{"formula": "antifluorite sodium telluride", "xc": "DFT (PBEsol)", "theoretical smallest direct gap [eV]": 2.009}
{"formula": "Ga4Sb3As", "sg": "P-43m", "xc": "DFT (PBEsol)", "density [g/cm³]": 5.517, "mean distance to the nearest neighbour [Å]": 2.554, "lattice constant a [Å]": 6.004, "mean distance from Sb to its 4 nearest neighbours [Å]": 2.632, "mean distance from As to its 4 nearest neighbours [Å]": 2.507}
{"formula": "Ta₂WCu", "sg": "P4/mmm, tetragonal", "xc": "MACE-MPA-0 (machine-learned potential)", "bulk modulus [GPa]": 217}
{"formula": "NbSiAs", "sg": "P4/nmm, tetragonal", "case": "+2% biaxial strain in the (001) plane, other dimensions held", "xc": "MACE-MPA-0 (machine-learned potential)", "energy relative to the unstrained cell [meV/atom]": 18.87, "mean in-plane stress, positive in tension [GPa]": 8.999}